{"compound": "Pt₂GeSi", "space_group": "#31", "method": "PBE", "average volume per atom [Å³ per atom]": 16.1}